Calculated properties

PBE predicts that ordered Zr0.25Ti0.75O2 [C222] has a density of 4.053 g/cm³, a mean distance to the nearest neighbour of 1.954 Å, a lattice constant a of 5.444 Å, a lattice constant b of 10.02 Å, a lattice constant c of 5.451 Å and a mean distance from Ti to its 6 nearest neighbours of 1.978 Å.